Calculated properties

crystal; space group; system; functional; remark; result
silicon-I; -; yttrium substitutional, spin-polarized, total moment 1 μB at charge state 0 and 0 μB at charge state -1; DD-r²SCAN; -; "E(-/0) - E_VBM 0.54 eV; E_CBM - E(-/0) 0.61 eV"
Cl segregated at the Σ9 (221)[1-10] symmetric tilt grain boundary in fcc Rh; -; most favorable interstitial site, 1 solute per 0.87 nm² of boundary; r2SCAN; this method missed its lab check; impurity segregation energy with respect to the substitutional position in bulk Rh (negative = attractive) -0.60 eV
gaseous W; -; name: tungsten atom; ωB97M-V//ωB97X-D3(BJ); "not checked against measurements; a ground state's spin is unsure"; adiabatic EA 1.06 eV
W(110) substrate with a pseudomorphic Pd coating; -; -; r²SCAN+rVV10; "this method missed its lab check on wetting; this method wrongly makes the bulk metal magnetic"; "energy per atom to add ML 1, referenced to strain-free bulk metal (negative if wetting) -0.89 eV; formation energy per atom of monolayer 2 relative to the unstrained bulk metal 0.01 eV; formation energy per atom of monolayer 3 relative to the unstrained bulk metal 0.17 eV; areal energy cost of depositing the first monolayer from the bulk metal (negative if favorable) -2.02 J m⁻²"
Te interstitial within a freestanding 2H-WTe2 monolayer; -; -; HSE06; "the defect holds the carrier little better than the perfect sheet does; an unsure charge correction; such values missed their lab check"; "E(2-/-) - E_VBM 1.96 eV; E_CBM - E(2-/-) -0.43 eV; CTL (-1/-2) w.r.t. vacuum -3.04 eV"
a-Al2O3 slab with 7.2 surface OH per nm²; -; reaction O-H* + Ru(EtCp)(NC4H4) → O-Ru(NC4H4)* + EtCpH (Ru(EtCp)(NC4H4) = (ethylcyclopentadienyl)(pyrrolyl)ruthenium), 10 Pa gas pressure, 1.11 nm² cell; transition-state theory on optB88-vdW//r²SCAN+rVV10; "r2SCAN+rVV10 missed its lab check on sticking probabilities; a lower path may exist; one patch of a glass that a learned potential made; the slab has a lower form; with estimated vibrations"; common logarithm of the forward reaction rate coefficient (per second, from the adsorbed state) at 250 °C -10.4
Hf0.5Zr0.5O2 in the tetragonal P42/nmc structure with La replacing 6.25% of the cations and F replacing 3.12% of the anions; -; zero stress, one Hf15Zr15La2O62F2 special quasirandom structure (SQS); HSE06 on r²SCAN+rVV10 geometries; the same calculation in r2SCAN+rVV10 missed its lab check; energy relative to the polar orthorhombic Pca2_1 phase 42.7 meV per formula unit
wurtzite GaN(0001) thin-film capacitor with its top and bottom Au(111) electrodes shorted together; -; 8 cation layers, mismatch taken up by straining the fcc Au, abrupt interfaces, no domain walls, layers counted from the electrode the polarization points away from; r²SCAN+rVV10; not checked against measurements; "PDOS of cation plane 1 at the Fermi level 0.013 per eV per cation; PDOS of cation plane 2 at the Fermi level 0.0030 per eV per cation; PDOS of cation plane 3 at the Fermi level 0.00056 per eV per cation; PDOS of cation plane 4 at the Fermi level 0.00016 per eV per cation; PDOS of cation plane 5 at the Fermi level 0.00040 per eV per cation; PDOS of cation plane 6 at the Fermi level 0.0016 per eV per cation"
4H-SiC; P63mc; interstitial O next to interstitial O, 4H polytype, charge +1, spin 1/2, about Cs symmetry, nucleus: Si with 4 C at 1.81 to 1.89 Å, 1.81 Å from the atom with the most spin, mean of 2 alike; PBEsol on HSE06 geometries; "this charge is never the stable one; the isotropic part lacks core polarization"; "isotropic hyperfine constant a(²⁹Si) 16.2 MHz; axial component b of the ²⁹Si hyperfine tensor (A∥ = a + 2b) 0.71 MHz"
gaseous RuHCl3⁻; -; doublet, anion of: trichlorohydridoruthenium; ωB97X-D3(BJ); a ground state's spin is unsure; "ZPE 0.290 eV; lowest vibrational frequency in the harmonic approximation 75 cm⁻¹; highest normal-mode frequency (harmonic) 2254 cm⁻¹"
aqueous acid attack by H3O⁺ on cluster-modeled SiGe (SiH2(GeH3)-GeH3) with hydrolytic Si-Ge bond rupture; -; with 3 extra water molecules treated explicitly, 1 mol L⁻¹ etchant, direct pathway involving no adduct; r²SCAN-D4/SMD//B3LYP-D4; "this method missed its lab check; probably too high, as the hydronium must stay beside the bond"; "relative Gibbs energy of the pre-reactive complex (25 °C, separated reactants as zero) 36.6 kJ mol⁻¹; Gibbs energy at 25 °C of the activated complex (formation of Si–O, rupture of Si–Ge, 2 hydrogen transfers) taking the separated reactants as zero 157.6 kJ mol⁻¹; free energy of the product complex with respect to the isolated reactants at 25 °C -1.8 kJ mol⁻¹"
AlH(CH3)2F(ads) → AlH(CH3)2(ads) + F(ads) on Al-terminated RuAl(100); -; -; RPBE//rev-vdW-DF2; this method puts whole depositions too far uphill; surface reaction energy ΔE, each adsorbate in its own cell 0.08 eV
amorphous In-Ga oxide (In:Ga = 3:1); -; "O atom (bonded to 3 In and 1 Ga; 2.94 Å from the defect) at an O vacancy holding two H (charge +2; as one H on metal and a hydroxyl; the missing O was bonded to 3 In; nearest metals In at 1.8 Å, In at 2.2 Å, In at 2.3 Å, In at 3.7 Å and In at 3.7 Å)"; HSE06 on r²SCAN geometries; "such values missed their lab check; a learned potential made the glass"; C_Q(¹⁷O) -2.58 MHz
substitutional In at the Rh site 0.2 Å below the Al/Rh-terminated RhAl(110) surface; -; structural relaxation displaces indium from the site; rev-vdW-DF2; this method missed its lab check on pure metals; "substitution energy E_sub with InH3 gas minus 3/2 H2 as the In reservoir and solid Rh as the Rh reservoir -1.18 eV; energy of the impurity at this site relative to the same kind of site 4.3 Å deep (negative means more stable here) -3.01 eV"
amorphous ternary oxide containing indium and zinc in a mole ratio of 1 to 3; -; "O atom (bonded to 4 Zn; 3.26 Å from the defect) (the lower in shift of 2 such) at an O vacancy holding one H (charge -1; as H on metal; the missing O was bonded to 1 In and 3 Zn; nearest metals Zn at 1.5 Å, Zn at 2.0 Å, Zn at 2.1 Å, In at 2.1 Å and In at 3.5 Å)"; r2SCAN; "not checked against measurements; a learned potential made the glass; it may ionize in a larger cell; metals trap two of the electrons, and in HSE06 such forms are almost never as stable as charge +1; without the cell's charged background, about 0.2 eV higher per unit of positive charge; with the core hole its sign may differ"; "O 1s BE shift (initial state only) vs. mean O BE of the defect-free film 0.02 eV; ΔEB(O 1s, initial state) with respect to the same site in the defect-free cell -0.15 eV"
gas-phase dissociation Mo(iPrCp)H → Mo(iPrCp) + H; -; -; PBE0-D3(BJ)//ωB97X-D3(BJ); "not checked against measurements; a ground state's spin is unsure"; dissociation energy at 0 K 3.06 eV